First-principles data

| Crystal | System | Method | Remark | Result |
|---|---|---|---|---|
| aqueous cleavage of the Si-O bond of SiF3-OAl(OH)3⁻ (a cluster model of a silicate of Al) by acid hydrolysis with H3O⁺ | 3 additional explicit H₂O, etchant at 1 mol L⁻¹, associative reaction path | LC-ωPBE-D3(BJ)/SMD//B3LYP-D4 | this method missed its lab check; the metal has fewer neighbors than in many solids, so may react far more easily than its film; the metal may hold too few waters; forms with a further bridge, which can be much lower, were left out | maximum Gibbs energy rise from the reactants or any minimum to a later transition state at 25 °C 46.2 kJ mol⁻¹; base-10 logarithm of the per-bond Eyring rate in s⁻¹ at 25 °C and an etchant concentration of 1 mol L⁻¹ 4.7 |
| the aqueous oxidation of the Si-Ge bond of SiH2(OH)-GeH3 (a cluster model of SiGe) by ClO⁻ | 3 further explicit waters, etchant at 1 mol/L, one-step oxidation | LC-ωPBE-D3(BJ)/SMD//B3LYP-D4 | this method missed its lab check; only the oxidant's O transfer was searched, and its Cl transfer may be much faster; ωB97M-V's barriers for Ge and SiGe are far above those from measured etch rates | maximum Gibbs energy rise from the reactants or any minimum to a later transition state at 25 °C 41.6 kJ mol⁻¹; base-10 logarithm of the per-bond Eyring rate in s⁻¹ at 25 °C and an etchant concentration of 1 mol L⁻¹ 5.5 |
| the aqueous cleavage of the Si-N bond of Si(OH)3-NHSi(CH3)3 (a cluster model of SiCN) by HF with H3O⁺ | 3 further explicit waters, etchant at 1 mol/L, its parts already together, associative path | LC-ωPBE-D3(BJ)/SMD//B3LYP-D4 | this method missed its lab check; ωB97M-V's Si-N barriers are far below those from measured etch rates | maximum Gibbs energy rise from the reactants or any minimum to a later transition state at 25 °C 40.3 kJ mol⁻¹; common logarithm of the transition-state theory (TST) rate per bond per second with 1 molar pre-associated etchant at 25 °C 5.7 |
| aqueous Si-Ge scission with F⁻ as the etching species (SiH2(GeH3)-GeH3 cluster for SiGe) | 2 additional explicit H₂O, etchant at 1 mol L⁻¹, associative reaction path | LC-ωPBE-D3(BJ)/SMD//B3LYP-D4 | this method missed its lab check; ωB97M-V's barriers for Ge and SiGe are far above those from measured etch rates | maximum Gibbs energy rise from the reactants or any minimum to a later transition state at 25 °C 81.7 kJ mol⁻¹; base-10 logarithm of the per-bond Eyring rate in s⁻¹ at 25 °C and an etchant concentration of 1 mol L⁻¹ -1.5 |
| Si-O cleavage by aqueous HO2⁻ (O-O bond preserved) in a Si(OH)F2-OSi(OH)3 cluster representing SiO2 | 3 additional explicit waters, etchant concentration 1 mol/L, associative mechanism, alternative to the lowest-energy path located | ωB97M-V/SMD//B3LYP-D4 | this method missed its lab check | maximum Gibbs energy rise from the reactants or any minimum to a later transition state at 25 °C 87.5 kJ mol⁻¹ |
| the aqueous cleavage of the Si-O bond of Si(OH)2F-OH by F⁻ with NH4⁺ | 3 further explicit waters, etchant at 1 mol/L, its parts already together, an alternative to the lowest path found, associative path | ωB97M-V/SMD//B3LYP-D4 | this method missed its lab check | maximum Gibbs energy rise from the reactants or any minimum to a later transition state at 25 °C 50.3 kJ mol⁻¹ |
| Al–O bond cleavage by H3PO4 in the aluminum silicate cluster model Al(OH)2(H2O)-OSi(OH)3 in aqueous solution | alternative path (not the lowest found) with the incoming ligand adding to the metal first, 3 extra explicit waters, 1 M etchant | ωB97M-V/C-PCM//B3LYP-D4 | this method missed its lab check; the metal has fewer neighbors than in many solids, so may react far more easily than its film; the metal may hold too few waters; ωB97M-V's barriers on metals are below measured ones; forms with a further bridge, which can be much lower, were left out | maximum Gibbs energy rise from the reactants or any minimum to a later transition state at 25 °C 45.5 kJ mol⁻¹ |
| cleavage of the Si–O bond in the Ti silicate model cluster Si(OH)3-OTi(OH)3 by aqueous HF2⁻ | 3 additional explicit H₂O, etchant at 1 mol L⁻¹, associative reaction path | ωB97M-V/C-PCM//B3LYP-D4 | this method missed its lab check; the metal has fewer neighbors than in many solids, so may react far more easily than its film; the metal may hold too few waters; forms with a further bridge, which can be much lower, were left out | maximum Gibbs energy rise from the reactants or any minimum to a later transition state at 25 °C 35.3 kJ mol⁻¹; base-10 logarithm of the per-bond Eyring rate in s⁻¹ at 25 °C and an etchant concentration of 1 mol L⁻¹ 6.6 |
| the aqueous cleavage of the Sc-N bond of ScCl2(H2O)-NHSc(OH)2(H2O) (a cluster model of ScN) by HF | 3 further explicit waters, etchant at 1 mol/L, a path on which the metal first binds the new group | ωB97M-V/C-PCM//B3LYP-D4 | this method missed its lab check; the metal has fewer neighbors than in many solids, so may react far more easily than its film; the metal may hold too few waters; ωB97M-V's barriers on metals are below measured ones; forms with a further bridge, which can be much lower, were left out | maximum Gibbs energy rise from the reactants or any minimum to a later transition state at 25 °C 76.7 kJ mol⁻¹; base-10 logarithm of the per-bond Eyring rate in s⁻¹ at 25 °C and an etchant concentration of 1 mol L⁻¹ -0.6 |
| aqueous oxidation of the Si-Si bond of SiH3-SiH3 (a cluster model of silicon) by H2O2 with HCl | nonconcerted oxidation, 3 additional explicit H₂O, 1 M preformed etchant complex | PBE0-D3(BJ)/SMD//B3LYP-D4 | this method missed its lab check; the vibrations don't confirm a saddle | maximum Gibbs energy rise from the reactants or any minimum to a later transition state at 25 °C 136.5 kJ mol⁻¹; common logarithm of the transition-state theory (TST) rate per bond per second with 1 molar pre-associated etchant at 25 °C -11.1 |
| reaction of F⁻(aq) with the low-k SiOCH model cluster Si(CH3)(OH)2-CH3 that breaks the Si–C bond | explicit solvation +3 H2O, 1 M etchant, an alternative to the best path found, dissociative | ωB97M-V/C-PCM//B3LYP-D4 | this method missed its lab check; rough, as a constrained structure stands in for a saddle | maximum Gibbs energy rise from the reactants or any minimum to a later transition state at 25 °C 201.7 kJ mol⁻¹ |
| aqueous cleavage of the Ge-N bond of Ge(OH)3-NHGeH3 (a cluster model of germanium oxynitride) by H2O2 (keeping its O-O bond) | 3 additional explicit H₂O, etchant at 1 mol L⁻¹, associative reaction path | ωB97M-V/SMD//B3LYP-D4 | this method missed its lab check | maximum Gibbs energy rise from the reactants or any minimum to a later transition state at 25 °C 53.3 kJ mol⁻¹; base-10 logarithm of the per-bond Eyring rate in s⁻¹ at 25 °C and an etchant concentration of 1 mol L⁻¹ 3.5 |
| the aqueous cleavage of the Si-N bond of Si(NHSiH3)3-NH2 (a cluster model of silicon nitride) by water (helped by HF) | 3 further explicit waters, etchant at 1 mol/L, an alternative to the lowest path found, associative path | r2SCAN-D4/SMD//B3LYP-D4 | this method missed its lab check; ωB97M-V's Si-N barriers are far below those from measured etch rates | maximum Gibbs energy rise from the reactants or any minimum to a later transition state at 25 °C 50.1 kJ mol⁻¹ |
| Si–N bond-breaking reaction between HF and Si(NH2)3-NH2 (silicon nitride in the cluster approximation) under aqueous conditions | 2 additional explicit H₂O, etchant at 1 mol L⁻¹, associative reaction path | ωB97M-V/C-PCM//B3LYP-D4 | this method missed its lab check; ωB97M-V's Si-N barriers are far below those from measured etch rates | maximum Gibbs energy rise from the reactants or any minimum to a later transition state at 25 °C 18.3 kJ mol⁻¹; base-10 logarithm of the per-bond Eyring rate in s⁻¹ at 25 °C and an etchant concentration of 1 mol L⁻¹ 9.6 |
| cleavage of the Si–O bond in the Zr silicate model cluster SiF3-OZr(OH)3 by aqueous OH⁻ | 3 additional explicit waters, etchant concentration 1 mol/L, associative mechanism, alternative to the lowest-energy path located | ωB97M-V/C-PCM//B3LYP-D4 | this method missed its lab check; the metal has fewer neighbors than in many solids, so may react far more easily than its film; the metal may hold too few waters; forms with a further bridge, which can be much lower, were left out | maximum Gibbs energy rise from the reactants or any minimum to a later transition state at 25 °C 67.3 kJ mol⁻¹ |
| the aqueous cleavage of the Ge-Ge bond of Ge(OGeH3)(GeH3)2-GeH3 (a cluster model of germanium under its native oxide) by F⁻ | 3 further explicit waters, etchant at 1 mol/L, direct path with no adduct | r2SCAN-D4/SMD//B3LYP-D4 | this method missed its lab check; ωB97M-V's barriers for Ge and SiGe are far above those from measured etch rates | maximum Gibbs energy rise from the reactants or any minimum to a later transition state at 25 °C 121.5 kJ mol⁻¹; base-10 logarithm of the per-bond Eyring rate in s⁻¹ at 25 °C and an etchant concentration of 1 mol L⁻¹ -8.5 |
| aqueous cleavage of the Si-P bond in SiF3-PH2 (cluster model of phosphorus-doped silicon) by OH⁻ | 3 additional explicit H₂O, etchant at 1 mol L⁻¹, associative reaction path | ωB97M-V/C-PCM//B3LYP-D4 | this method missed its lab check | maximum Gibbs energy rise from the reactants or any minimum to a later transition state at 25 °C 52.8 kJ mol⁻¹; base-10 logarithm of the per-bond Eyring rate in s⁻¹ at 25 °C and an etchant concentration of 1 mol L⁻¹ 3.5 |
| cleavage of the Si–As bond between SiF3 and AsH2 by OH⁻ (aq), cluster model of arsenic-doped Si | 3 additional explicit H₂O, etchant at 1 mol L⁻¹, associative reaction path | ωB97M-V/SMD//B3LYP-D4 | this method missed its lab check | maximum Gibbs energy rise from the reactants or any minimum to a later transition state at 25 °C 46.7 kJ mol⁻¹; base-10 logarithm of the per-bond Eyring rate in s⁻¹ at 25 °C and an etchant concentration of 1 mol L⁻¹ 4.6 |
| aqueous cleavage of the Si-Si bond of SiH(OSiH3)2-SiH3 (a cluster model of silicon's native oxide) by acid hydrolysis with H3O⁺ | 3 additional explicit H₂O, etchant at 1 mol L⁻¹, alternative pathway (direct, no adduct) rather than the lowest found | ωB97M-V/SMD//B3LYP-D4 | this method missed its lab check; probably too high, as the hydronium must stay beside the bond | maximum Gibbs energy rise from the reactants or any minimum to a later transition state at 25 °C 159.0 kJ mol⁻¹ |
| aqueous cleavage of the Si-O bond of SiF-O at a corner of the cube Si8O12, whose other corners bear H (a cluster model of SiO2) by OH⁻ | 3 additional explicit H₂O, etchant at 1 mol L⁻¹, associative reaction path | ωB97M-V/SMD//B3LYP-D4 | this method missed its lab check | maximum Gibbs energy rise from the reactants or any minimum to a later transition state at 25 °C 54.2 kJ mol⁻¹; base-10 logarithm of the per-bond Eyring rate in s⁻¹ at 25 °C and an etchant concentration of 1 mol L⁻¹ 3.3; base-10 logarithm of the second-order rate constant per bond in L/(mol·s) from the Eyring equation at 25 °C and infinite dilution 3.3 |
| the aqueous cleavage of the In-P bond of In(OH)2(H2O)-PH2 (a cluster model of InP) by OH⁻ | no further explicit waters, etchant at 1 mol/L, hydrolysis | r2SCAN-D4/SMD//B3LYP-D4 | this method missed its lab check; the metal has fewer neighbors than in many solids, so may react far more easily than its film; the metal may hold too few waters; with so few waters the barrier may be far off; ωB97M-V's barriers on metals are below measured ones | maximum Gibbs energy rise from the reactants or any minimum to a later transition state at 25 °C 100.0 kJ mol⁻¹; base-10 logarithm of the per-bond Eyring rate in s⁻¹ at 25 °C and an etchant concentration of 1 mol L⁻¹ -4.7 |
| oxidative attack of H2O2 on the Ga–As bond of the Ga(OH)2(H2O)–AsH2 cluster model of GaAs in water | 6 additional H2O treated explicitly, etchant at 1 mol dm⁻³, oxidation in one elementary step as an alternative to the lowest route found | ωB97M-V/SMD//B3LYP-D4 | this method missed its lab check; a closed shell was kept, though an open one is lower; probably too high, as this functional overestimates saddles with a long O-O bond; the metal has fewer neighbors than in many solids, so may react far more easily than its film; the metal may hold too few waters; ωB97M-V's barriers on metals are below measured ones | maximum Gibbs energy rise from the reactants or any minimum to a later transition state at 25 °C 134.2 kJ mol⁻¹ |
| reaction of Si(NHSiH3)2F-NHSiH3 (Si3N4 cluster model) with two HF in water to break the Si–N bond | 1 M pre-complexed etchant, +3 explicit H2O, associative route, alternative to the lowest route found | LC-ωPBE-D3(BJ)/SMD//B3LYP-D4 | this method missed its lab check; ωB97M-V's Si-N barriers are far below those from measured etch rates | maximum Gibbs energy rise from the reactants or any minimum to a later transition state at 25 °C 69.1 kJ mol⁻¹ |
| Si–N bond cleavage in Si(CH3)2(NH2)-NHSiH3 (SiCN cluster model) by HF with HCl in aqueous solution | 3 additional explicit water molecules, 1 M preassociated etchant, associative pathway | PBE0-D3(BJ)/SMD//B3LYP-D4 | this method missed its lab check; ωB97M-V's Si-N barriers are far below those from measured etch rates | maximum Gibbs energy rise from the reactants or any minimum to a later transition state at 25 °C 40.4 kJ mol⁻¹; common logarithm of the transition-state theory (TST) rate per bond per second with 1 molar pre-associated etchant at 25 °C 5.7 |